Hg2S7SeZn6 (P3m1); TPSS (remark: doubtful: it includes the strain energy of another functional's geometry); E_f: -0.6 eV per atom